Computed values

B1 MgO, Ni atom occupying a Mg lattice site, charge 0, spin 1, about Oh symmetry by PBEsol on HSE06 geometries → total spin population on the Mg atoms 0.02 electrons, total spin population on the Ni atoms 1.54 electrons, total spin population on the O atoms 0.44 electrons